{"formula": "SrCaAgBi", "sg": "F-43m", "xc": "HSE06", "computed bandgap [eV]": 0.22}